Calculated properties

compound	symmetry	method	remark	energy of mixing from Ag2SiTe3 and Ag2GeTe3 in the Cmc21 structure [meV/atom]
Ag4SiGeTe6	Cm	B3PW91	doubtful: it includes the strain energy of another functional's geometry	-0.441